Calculated properties

RPBE on rescaled r2SCAN geometries run on MoP in P-6m2, unsupported nanowire of diameter 1.66 nm with its axis along [10-10], made, Mo42P42 per period, 84 atoms in total (remark: not checked against measurements) finished: excess energy over the bulk crystal (0 K) = 0.471 eV/atom, excess energy per nominal surface area (0 K) = 2.14 J/m²
RPBE on rescaled r2SCAN geometries run on TaAs in I41md, unsupported nanowire of diameter 1.62 nm with its axis along [110], made, Ta29As29 per period, 58 atoms in total (remark: not checked against measurements; partly reconstructed from the ideal cut; a lower structure may have been missed) finished: excess energy over the bulk crystal (0 K) = 0.348 eV/atom, excess energy per nominal surface area (0 K) = 1.28 J/m²
RPBE on rescaled r2SCAN geometries run on Cu3Al in Pmmn, free-standing 1.34 nm thick (001) film, with the a axis shorter than b, 12 atomic layers, both faces Al/Cu-terminated and cut 0.77 Å above the next Cu layer (remark: not checked against measurements) finished: excess energy over the bulk crystal (0 K) = 0.127 eV/atom, excess energy per nominal surface area (0 K) = 1.08 J/m²
r2SCAN on rescaled PBEsol geometries run on Co in Fm-3m, freestanding (110) thin film (t = 1.1 nm), 9-layer slab (remark: not checked against measurements) finished: excess energy over the bulk crystal (0 K) = 0.329 eV/atom, excess energy per nominal surface area (0 K) = 2.72 J/m²
PBEsol on rescaled r2SCAN geometries run on Pd2Al3 in P-3m1, freestanding (11-20) thin film (t = 0.42 nm), 2-layer slab (remark: not checked against measurements) finished: excess energy over the bulk crystal (0 K) = 0.718 eV/atom, excess energy per nominal surface area (0 K) = 1.53 J/m²
r2SCAN run on ScAl in Pm-3m, freestanding (110) thin film (t = 0.72 nm), 3-layer slab (remark: not checked against measurements) finished: excess energy over the bulk crystal (0 K) = 0.484 eV/atom, excess energy per nominal surface area (0 K) = 1.45 J/m²
RPBE on rescaled r2SCAN geometries run on Al2Sc in Fd-3m, freestanding (111) thin film (t = 2.4 nm), 21 atomic planes, both surfaces ending in Al 1.64 Å above the adjacent Sc plane as cut (remark: not checked against measurements) finished: excess energy over the bulk crystal (0 K, surplus atoms referred to Al metal) = 0.079 eV/atom, excess energy per nominal surface area (0 K, surplus atoms referred to Al metal) = 0.83 J/m²
RPBE on rescaled r2SCAN geometries run on Ru2Al3 in I4/mmm, unsupported nanowire of diameter 1.09 nm with its axis along [110], made, Al18Ru12 per period, 30 atoms in total (remark: not checked against measurements) finished: excess energy over the bulk crystal (0 K) = 0.687 eV/atom, excess energy per nominal surface area (0 K) = 2.16 J/m²